| formula | space group | case | theory | result |
|---|---|---|---|---|
| CoPt | C2/m, #12 | (001) slab, 8.8 Å thick layer | DFT-PBEsol | density of states N(E) averaged over approximately EF ± 0.2 eV 1.240 states/eV per atom; degree of spin polarisation around EF -69.77 %; maximum spin magnetic moment on a single atom 1.953 μB |
| iridium ditelluride (IrTe2) | C2/m, #12 | (100) slab, 10.1 Å thick layer | DFT-r2SCAN | density of states N(E) averaged over approximately EF ± 0.2 eV 0.480 states/eV per atom |